- 2H-MoS2 (P63/mmc), gadolinium on the molybdenum site, at the allowed chemical potentials that minimize its formation energy: r2SCAN+rVV10 with HSE06 band edges (remark: further charges may be stable) charge-state 0 formation energy (EF at the VB maximum) 4.13 eV, charge-state -1 formation energy (EF at the VB maximum) 4.29 eV
- MgZnSe2 (Pmc21), selenium self-interstitial, at the allowed chemical potentials that minimize its formation energy: r2SCAN+rVV10 with HSE06 band edges (remark: further charges may be stable) energy of defect formation with the Fermi level at the gap centre 1.15 eV
- InGaZnO4 (P2/m), gallium vacancy adjacent to a zinc-on-gallium antisite defect, ordered alloy: PBE0 (remark: Zn_Ga–v_Ga(-4) may not be converged) transition level (3-/4-) above Ev 2.77 eV
- Sr2NiWO6(001) (I4/m), terminated by half a layer of Sr2O2 over NiWO4: r2SCAN+U offset of the empty surface band minimum below the bulk CBM 0.71 eV, mean in-plane tensile surface stress 0.8 N/m
- Li4UO5 (I4/m), uranium vacancy, at the allowed chemical potentials that minimize its formation energy: r2SCAN with HSE06 band edges charge-state -4 formation energy (EF at the VB maximum) 16.69 eV, charge-state -5 formation energy (EF at the VB maximum) 19.97 eV, charge-state -6 formation energy (EF at the VB maximum) 23.69 eV
- Sc6WO12 (R-3), magnesium on the scandium site: r2SCAN with HSE06 band edges (remark: further charges may be stable) double donor level (2+/1+) above Ev 0.74 eV, double donor level (2+/1+) below Ec 3.91 eV, transition level (1+/1-) above Ev 0.96 eV, transition level (1+/1-) below Ec 3.69 eV
- CaIr2P2 (P3221), (10-11) surface, ending in P over Ir, from the bulk band edges: HSE06 ionization potential 4.81 eV
- Gd2BiO2 (I4/mmm), dilute Si solute: r²SCAN (remark: it replaces Bi) enthalpy of solution at saturation 0.97 eV, relaxation volume ΔV_rel -0.7 Å³ per solute atom
- AgIn3P2Te2 (P-4m2), strontium on the silver site, at the allowed chemical potentials that minimize its formation energy: r2SCAN+rVV10 with HSE06 band edges energy of defect formation with the Fermi level at the gap centre 1.24 eV
- BaSrCu2Se2F2 (P4mm), lanthanum on the barium site, at the allowed chemical potentials that minimize its formation energy: r2SCAN with HSE06 band edges (remark: further charges may be stable) energy of defect formation with the Fermi level at the gap centre 1.04 eV
- triclinic BiTaO4, Bi–Ta antisite pair, charge: 0: r²SCAN E_f (close antisite pair) 2.26 eV
- zircon-type HfSiO4, yttrium on the hafnium site adjacent to titanium on the hafnium site: PBE0 pair binding energy for (Ti_Hf-Y_Hf) (q = +1) from Ti_Hf (q = +1) + Y_Hf (q = 0) (isolated defects minus complex) 0.53 eV, pair binding energy for (Ti_Hf-Y_Hf) (q = 0) from Ti_Hf (q = 0) + Y_Hf (q = 0) (isolated defects minus complex) 0.20 eV, pair binding energy for (Ti_Hf-Y_Hf) (q = -1) from Ti_Hf (q = 0) + Y_Hf (q = -1) (isolated defects minus complex) 0.02 eV, pair binding energy for (Ti_Hf-Y_Hf) (q = -2) from Ti_Hf (q = -1) + Y_Hf (q = -1) (isolated defects minus complex) -0.32 eV, pair binding energy for (Ti_Hf-Y_Hf) (q = -3) from Ti_Hf (q = -2) + Y_Hf (q = -1) (isolated defects minus complex) -0.65 eV
- wurtzite CdS (P63mc), cobalt on the cadmium site: r2SCAN+rVV10 with HSE06 band edges zero-phonon line (ZPL) for electron capture at q = +1 2.01 eV, lattice relaxation energy for electron capture by the +1 charge state 0.26 eV, mean phonon energy Eph for capture of an electron by the +1 charge state 36 meV, lower bound on the Huang–Rhys factor S for electron capture in charge state +1 7.2, classical NMP barrier (e⁻ capture, initial charge state +1) 2.93 eV, emission peak energy for radiative electron capture in charge state +1 1.75 eV
- Sc6FeSb2 (P-62m), (0001) surface, ending in Sc3Sb2 over Sc3Fe: r²SCAN E_vac − EF 3.52 eV
- MgZn7O8 (P3m1), N on O's site, site 1b at 1/3 2/3 0.88: r2SCAN with HSE06 band edges (remark: further charges may be stable) FWHM at room temperature of the luminescence from hole capture by a centre of charge -1 0.40 eV
- BaMg2Sb2 (P-3m1), oxygen on the antimony site, at the allowed chemical potentials that minimize its formation energy: r2SCAN+rVV10 with HSE06 band edges energy of defect formation with the Fermi level at the gap centre 2.66 eV
- SrZnF4 (I41/a), (001) surface, ending in 2 F over SrZn, from the bulk band edges: HSE06 ionization potential 9.92 eV
- NiPtBi4 (P2/m): r2SCAN+rVV10 repeat distance per layer in the bulk 5.45 angstrom, min. interlayer contact length 3.53 angstrom
- rhombohedral LaAlO3, lanthanum vacancy adjacent to silicon on the aluminum site: PBE0 (remark: the host may rearrange around Si_Al–v_La(0)) pair binding energy for (Si_Al-V_La) (q = 0) from Si_Al (q = +1) + V_La (q = -1) (isolated defects minus complex) 0.21 eV
- Sr4MnTiO8 (Cmmm), neutral oxygen vacancy, 8o, (x, y, z) = (0.25, 0, 0.25), μ_O at the O-rich limit: r2SCAN+U ΔEf 3.67 eV
- anorpiment (As2S3), (010) facet, terminated by S over S and As, from the bulk band edges: r2SCAN+rVV10 electron affinity χ 4.06 eV
- D022 TiAl3 (I4/mmm), dilute As impurity: r²SCAN (remark: it replaces Al) enthalpy of solution at saturation 0.64 eV, relaxation volume ΔV_rel -0.8 Å³ per solute atom
- Ni3Si0.5Ge0.5 (Pm-3m), disordered solid solution: r²SCAN ΔE_mix 1.9 meV per atom, interaction parameter Ω 0.030 eV per shared site, ρ_calc 8.78 g/cc, relative volume of mixing ΔV_mix/V_Vegard 0.0 %
- beta-Si3N4 (P63/m), oxygen interstitial adjacent to aluminum on the silicon site: HSE06 metastable double acceptor level (1-/2-) above Ev 3.32 eV, metastable double acceptor level (1-/2-) below Ec 2.46 eV
- HgZnTe2 (P-4m2), zinc-on-mercury antisite defect, at the allowed chemical potentials that minimize its formation energy: r2SCAN+rVV10 with HSE06 band edges energy of defect formation with the Fermi level at the gap centre 0.00 eV
- Mg2CdZnS4 (I-42m), nitrogen on the sulfur site: r2SCAN with HSE06 band edges double donor level (2+/1+) above Ev 0.34 eV, double donor level (2+/1+) below Ec 3.12 eV, acceptor level (0/1-) above Ev 1.11 eV, acceptor level (0/1-) below Ec 2.35 eV
- spinel ZnSc2O4(100), terminated by half a layer of Zn over Sc2O4: r²SCAN Zn surface-atom displacement along the outward normal, referenced to the slab center -0.85 angstrom
- GeTa2Te4 (P21/c): r2SCAN+rVV10 exfoliation energy per unit area 20.2 meV/Å², per-atom exfoliation energy 74 meV per atom, monolayer ionization potential 4.67 eV
- 24R-SiC (R3m), phosphorus on the silicon site, 3a site at x = 0, y = 0, z = 0.46, growth conditions giving the lowest defect formation energy: r2SCAN with HSE06 band edges energy of defect formation with the Fermi level at the gap centre -0.10 eV
- YPdGa2(110) (Cmcm), terminated by 2 Ga over Pd: r²SCAN surface energy γ 1.53 J/m2
- zinc-blende GaAs (F-43m), O on As's site next to Si on Ga's site: HSE06 metastable double donor level (2+/1+) above Ev 0.87 eV, metastable double donor level (2+/1+) below Ec 0.48 eV, metastable donor level (1+/0) above Ev 0.33 eV, metastable donor level (1+/0) below Ec 1.02 eV
- DyAgSe2(001) (P212121), terminated by Se over DyAg, Se and Se, from the bulk band edges: HSE06 (remark: 4f levels left out) ionization potential 6.29 eV